Calculated properties

Compound  Space group  System  Functional  Relative increase in electron-phonon resistivity with temperature at 300 K in r²SCAN (spin-orbit correction included, if any) [% per K]
Li2Ir  P6/mmm  spin-orbit: if heavy  Ziman's formula (on r²SCAN's electron-phonon coupling, with PBEsol's spin-orbit correction)  0.371
In2SbTe  R-3m  spin-orbit: if heavy  Ziman's formula (on r²SCAN's electron-phonon coupling, with PBEsol's spin-orbit correction)  0.343
tungsten diboride (WB2)  No. 166  spin-orbit: if heavy  Ziman's formula (on r²SCAN's electron-phonon coupling, with PBEsol's spin-orbit correction)  0.501
Sc3BiSb2  No. 194  -  Ziman's formula (on r²SCAN's electron-phonon coupling, with PBEsol's spin-orbit correction)  0.368
Hf2B2N  No. 166  -  Ziman's formula (on r²SCAN's electron-phonon coupling, with PBEsol's spin-orbit correction)  0.453
Th4C3N  No. 166  spin-orbit: if heavy  Ziman's formula (on r²SCAN's electron-phonon coupling, with PBEsol's spin-orbit correction)  0.416
Y2SbTe3  No. 115  spin-orbit: if heavy  Ziman's formula (on r²SCAN's electron-phonon coupling, with PBEsol's spin-orbit correction)  0.348
Lu4SiAsSe2  No. 119  spin-orbit: if heavy  Ziman's formula (on r²SCAN's electron-phonon coupling, with PBEsol's spin-orbit correction)  0.361
Ta3Ru  No. 123  spin-orbit: if heavy  Ziman's formula (on r²SCAN's electron-phonon coupling, with PBEsol's spin-orbit correction)  0.363
Hf3ZrB6  No. 38  spin-orbit: if heavy  Ziman's formula (on r²SCAN's electron-phonon coupling, with PBEsol's spin-orbit correction)  0.455
ThIrPd2  P4/mmm  spin-orbit: if heavy  Ziman's formula (on r²SCAN's electron-phonon coupling, with PBEsol's spin-orbit correction)  0.345
HfTiRu2  Fm-3m  spin-orbit: if heavy  Ziman's formula (on r²SCAN's electron-phonon coupling, with PBEsol's spin-orbit correction)  0.380
CaPtSi  No. 198  spin-orbit: if heavy  Ziman's formula (on r²SCAN's electron-phonon coupling, with PBEsol's spin-orbit correction)  0.371
indium(II) telluride (InTe)  No. 194  spin-orbit: if heavy  Ziman's formula (on r²SCAN's electron-phonon coupling, with PBEsol's spin-orbit correction)  0.341
LiAg4Au4  No. 139  spin-orbit: if heavy  Ziman's formula (on r²SCAN's electron-phonon coupling, with PBEsol's spin-orbit correction)  0.348
Mg2HfZr2  No. 139  -  Ziman's formula (on r²SCAN's electron-phonon coupling, with PBEsol's spin-orbit correction)  0.357